Computed values

In2YCsCl6 (space group R3, rhombohedral) by r2SCAN+rVV10 -> zz component of the Cs electric-field-gradient tensor in its principal axis system 7.68 ×10²¹ V/m², η of the EFG at Cs 0.00, absolute value of the nuclear quadrupole coupling constant of cesium 0.637 MHz, frequency of the uppermost Cs NQR line 0.136 MHz, zz component of the Y electric-field-gradient tensor in its principal axis system -0.046 ×10²¹ V/m², η of the EFG at Y 0.00
Ti5TaCo6 (space group Cmmm) by r2SCAN meta-GGA -> zz component of the Ta electric-field-gradient tensor in its principal axis system -1.23 ×10²¹ V/m², η of the EFG at Ta 0.50, absolute value of the nuclear quadrupole coupling constant of tantalum 94.6 MHz, frequency of the uppermost Ta NQR line 19.8 MHz
Rb3Sm3US8 (space group R-3m) by r2SCAN+rVV10 -> number of electrons in occupied 3p states per S atom 4.8, sulfur 3p band centre (filled states only, valence band top at zero) -2.61 eV
Au4Sr2Ba3 (space group C2/m, monoclinic) by r2SCAN meta-GGA -> mean Bader charge on barium atoms 1.22 e, mean Bader charge on strontium atoms 1.12 e, mean Bader charge on gold atoms -1.48 e
AuSbSe (space group Cm) by r2SCAN+rVV10 -> volume per atom 24.4 Å^3/atom
MoTaMgO6 (space group P42nm, tetragonal) by r2SCAN+U -> K0 195 GPa
Fe4Sm2Ba2O11 (space group Cmmm, orthorhombic) by r2SCAN+U -> number of electrons in occupied 2p states per O atom 5.2, oxygen 2p band centre (filled states only, valence band top at zero) -2.63 eV
Pt4La2Ca3 (space group P21/c, monoclinic) by r2SCAN meta-GGA -> ρλ along the worst axis 53.1 ×10⁻¹⁶ Ω m²
PdRh6Ni (space group C2/m, monoclinic) by r2SCAN meta-GGA -> zz component of the Ni electric-field-gradient tensor in its principal axis system -0.89 ×10²¹ V/m², η of the EFG at Ni 0.09, absolute value of the nuclear quadrupole coupling constant of nickel 3.47 MHz, frequency of the uppermost Ni NQR line 1.74 MHz, zz component of the Pd electric-field-gradient tensor in its principal axis system -0.47 ×10²¹ V/m², η of the EFG at Pd 0.69
La6As2TeSe3 (space group C2/m, monoclinic) by r2SCAN+rVV10 -> N(EF) with SOC 0.42 per eV per atom
Sr3Mg2Cu4 (space group C2/m) by r2SCAN meta-GGA -> elastic constant C44 22.7 GPa, elastic constant C55 13.8 GPa, elastic constant C66 18.2 GPa, elastic constant C15 -3.3 GPa, elastic constant C25 4.0 GPa, elastic constant C35 -0.2 GPa
MnRaCl5 (space group Cc, monoclinic) by r2SCAN+U+rVV10 -> Mn–Cl nearest-neighbor distance 2.27 Å, Ra–Cl nearest-neighbor distance 3.26 Å
MgY (space group P4/nmm, tetragonal) by r2SCAN meta-GGA -> mean Bader charge on magnesium atoms -0.46 e
GaFe2Si (space group P4/mmm, tetragonal) by r2SCAN meta-GGA -> ε2^inter(0.5 eV) 10, ε2^inter(0.75 eV) 7.9, ε2^inter(1 eV) 5.3, ε2^inter(1.25 eV) 7.4, ε2^inter(1.5 eV) 12, ε2^inter(2 eV) 22
Y6Co2Rh (space group C2/m) by r2SCAN meta-GGA -> volume per atom 23.9 Å^3/atom
Rh5WZr6 (space group Immm, orthorhombic) by r2SCAN meta-GGA -> density of electronic states at εF 0.72 per eV per atom